Calculations on orthorhombic AlSn3Cu2 (Fmm2, No. 42) with PET-OMat-S (machine-learned potential) yield a transverse acoustic velocity v_T in polycrystalline form of 1.626 km/s and a Debye temperature (elastic) of 201.6 K.
With DFT-LDA, we obtain for cubic TaNb3Co4Ge4 (P-43m, No. 215) a transverse acoustic velocity v_T in polycrystalline form of 3.455 km/s and a Debye temperature (elastic) of 468.5 K.
With DFT (PBEsol), we obtain for trigonal Al2AsSb (P3m1, No. 156) a transverse acoustic velocity v_T in polycrystalline form of 2.836 km/s and a Debye temperature (elastic) of 317.7 K.
With DFT (PBEsol), we obtain for monoclinic germylrubidium (P21/m, No. 11) a transverse acoustic velocity v_T in polycrystalline form of 1.558 km/s and a Debye temperature (elastic) of 198.4 K.
With PBEsol+D3(BJ), we obtain for cubic Na4Br3F (Pm-3m, No. 221) a transverse acoustic velocity v_T in polycrystalline form of 2.206 km/s and a Debye temperature (elastic) of 259.6 K.
Calculations on monoclinic LiTl4Br3I2 (C2/m, No. 12) with DFT (PBEsol) yield a transverse acoustic velocity v_T in polycrystalline form of 1.032 km/s and a Debye temperature (elastic) of 105.2 K.
Calculations on Li2Ga2SeTe3 (C2) with DFT (PBEsol) yield a transverse acoustic velocity v_T in polycrystalline form of 1.723 km/s and a Debye temperature (elastic) of 189.8 K.
With PET-MAD-S 1.6 (machine-learned potential), we obtain for Y2Ag2TeSe3 (Cm) a transverse acoustic velocity v_T in polycrystalline form of 2.022 km/s and a Debye temperature (elastic) of 227.4 K.
Calculations on orthorhombic Ca2SbF (Pmmn, No. 59) with DFT (PBEsol) yield a transverse acoustic velocity v_T in polycrystalline form of 2.604 km/s and a Debye temperature (elastic) of 296.3 K.
Calculations on orthorhombic Ta3Nb3C4 (Amm2, No. 38) with PET-OMat-S (machine-learned potential) yield a transverse acoustic velocity v_T in polycrystalline form of 3.005 km/s and a Debye temperature (elastic) of 434.1 K.
Calculations on orthorhombic Cd4BeTe5 (Imm2, No. 44) with DFT (PBEsol) yield a transverse acoustic velocity v_T in polycrystalline form of 1.705 km/s and a Debye temperature (elastic) of 180.5 K.
With DFT (PBEsol), we obtain for monoclinic Li2In2S3Se (C2, No. 5) a transverse acoustic velocity v_T in polycrystalline form of 2.034 km/s and a Debye temperature (elastic) of 237.8 K.
Calculations on monoclinic Sc2HfZrN2O4 (C2, No. 5) with DFT (PBEsol) yield a transverse acoustic velocity v_T in polycrystalline form of 3.780 km/s and a Debye temperature (elastic) of 546.4 K.
With PET-OMat-S (machine-learned potential), we obtain for rhombohedral NiYScSiO6 (R3, No. 146) a transverse acoustic velocity v_T in polycrystalline form of 3.894 km/s and a Debye temperature (elastic) of 593.9 K.
Calculations on triclinic NaICl (P1, No. 1) with DFT (PBEsol) yield a transverse acoustic velocity v_T in polycrystalline form of 1.198 km/s and a Debye temperature (elastic) of 126.5 K.
With DFT (PBEsol), we obtain for monoclinic Cd2HgSeTe2 (C2, No. 5) a transverse acoustic velocity v_T in polycrystalline form of 1.498 km/s and a Debye temperature (elastic) of 163.8 K.